Simulation summary

Calculations on Sn₅O₆(210) [P2₁/c, monoclinic] with r2SCAN yield a surface energy of 0.45 J/m².

With r2SCAN, we obtain for Li₃LaC₃N₆(112̄0) [R3c, rhombohedral] a surface energy of 0.41 J/m².

Calculations on AlZnCdAgS₄(102) [I4̄, tetragonal] with r2SCAN+rVV10 yield a surface energy of 0.67 J/m².

With r2SCAN, we obtain for Zr₆In₃N₄(0001) [P6̄m2, hexagonal] a surface energy of 0.73 J/m².